{"formula": "CsKAgSb", "sg": "Ama2, no. 40", "xc": "PET-OMAD-S (machine-learned potential)", "VRH shear modulus G [GPa]": 8.75, "VRH Young's modulus [GPa]": 22.13, "highest zone-center phonon frequency of the computed cell [1/cm]": 190.4, "ν (Hill average)": 0.264, "polycrystalline longitudinal sound velocity [km s⁻¹]": 2.459, "aggregate shear-wave velocity VS [km s⁻¹]": 1.393}
{"formula": "ZrTiZn₄", "sg": "F4̄3m, no. 216", "case": "+2.25% (001) biaxial strain, out-of-plane dimension fixed", "xc": "r2SCAN", "mean NN distance [Å]": 2.720, "smallest first-neighbour distance of titanium [Å]": 2.999, "d_max from Ti to its first coordination shell [Å]": 3.174}
{"formula": "Pd₂CuSn", "sg": "I4/mmm, no. 139", "case": "(010) biaxial strain, ε = -1.5%", "xc": "LDA", "electronic density of states near the Fermi level (within about 0.2 eV) [states/eV per atom]": 0.411, "average electron speed at the Fermi level [10⁵ m/s]": 7.522}
{"formula": "TiP₂O₆F₂", "sg": "P3̄m1, no. 164", "case": "(0001) biaxial strain, ε = -0.75%", "xc": "DD-RSH-CAM", "computed electronic band gap [eV]": 6.82}